Computed values

r²SCAN run on ordered Hf0.5Zr0.5O2 in P-1, Re substituting for Hf, ordered alloy finished: nearest-neighbour Re–O distance, charge state -1 = 2.02 Å, Re dopant offset from the lattice site at q = -1 = 0.21 Å, nearest-neighbour Re–O distance, charge state -3 = 2.05 Å, Re dopant offset from the lattice site at q = -3 = 0.66 Å
HSE06 run on Pb2ZrTiO6 in R3m, Re on Zr's site finished: nearest-neighbour Re–O distance, charge state 0 = 1.98 Å, Re dopant offset from the lattice site at q = 0 = 0.18 Å, nearest-neighbour Re–O distance, charge state -1 = 1.98 Å, Re dopant offset from the lattice site at q = -1 = 0.16 Å, nearest-neighbour Re–O distance, charge state -2 = 2.01 Å, Re dopant offset from the lattice site at q = -2 = 0.13 Å
DD-RSH-CAM run on ferroelectric lithium tantalate in R3c, Re substituting for Li (remark: this charge state isn't settled) finished: nearest-neighbour Re–O distance, charge state +3 = 2.01 Å, Re dopant offset from the lattice site at q = +3 = 0.24 Å, nearest-neighbour Re–O distance, charge state +2 = 2.04 Å, Re dopant offset from the lattice site at q = +2 = 0.41 Å, nearest-neighbour Re–O distance, charge state 0 = 2.12 Å, Re dopant offset from the lattice site at q = 0 = 0.50 Å
HSE06 run on wurtzite BeO in P63mc, Re on Be's site finished: nearest-neighbour Re–O distance, charge state +4 = 1.71 Å, Re dopant offset from the lattice site at q = +4 = 0.34 Å, nearest-neighbour Re–O distance, charge state +3 = 1.82 Å, Re dopant offset from the lattice site at q = +3 = 0.28 Å, nearest-neighbour Re–O distance, charge state +2 = 1.83 Å, Re dopant offset from the lattice site at q = +2 = 0.32 Å
DD-RSH-CAM run on normal spinel magnesium aluminum oxide, Re substituting for Al finished: nearest-neighbour Re–O distance, charge state +1 = 2.00 Å, Re dopant offset from the lattice site at q = +1 = 0.00 Å, nearest-neighbour Re–O distance, charge state 0 = 2.06 Å, Re dopant offset from the lattice site at q = 0 = 0.00 Å, nearest-neighbour Re–O distance, charge state -1 = 2.13 Å, Re dopant offset from the lattice site at q = -1 = 0.01 Å
r²SCAN run on cubic SrTiO3 in Pm-3m, Re on Sr's site finished: nearest-neighbour Re–O distance, charge state +5 = 1.71 Å, Re dopant offset from the lattice site at q = +5 = 0.84 Å, nearest-neighbour Re–O distance, charge state +4 = 1.70 Å, Re dopant offset from the lattice site at q = +4 = 0.79 Å, nearest-neighbour Re–O distance, charge state +3 = 1.94 Å, Re dopant offset from the lattice site at q = +3 = 0.98 Å
r²SCAN run on rhombohedral LN in R3c, Re substituting for Nb finished: nearest-neighbour Re–O distance, charge state +2 = 1.78 Å, Re dopant offset from the lattice site at q = +2 = 0.07 Å, nearest-neighbour Re–O distance, charge state +1 = 1.78 Å, Re dopant offset from the lattice site at q = +1 = 0.07 Å, nearest-neighbour Re–O distance, charge state 0 = 1.88 Å, Re dopant offset from the lattice site at q = 0 = 0.09 Å